1. Cr2ZrGeSe6 [Fdd2]: r²SCAN theoretical density 5.34 g/cm3, energy relative to competing phases 59 meV/atom, energy of cohesion 4.06 eV atom⁻¹
2. monoclinic Al1 Cu3 La1 O12 Tc3 [P2/c]: r²SCAN+U modulus of rigidity 108 GPa, Young's modulus E 280 GPa
3. Cu3InO6 [P-3m1]: r²SCAN mean atomic volume 12 Å³ per atom
4. monoclinic Al5 Be4 In4 Li1 N20 Si6 [Pc], gap: HSE06, wavelength: 589, thickness: 500: r²SCAN with independent particles and HSE06's gap, at 589 nm index of refraction at λ = 589 nm (if hν is below the direct bandgap) 2.14, birefringence at 589 nm (if below the direct band gap) 0.044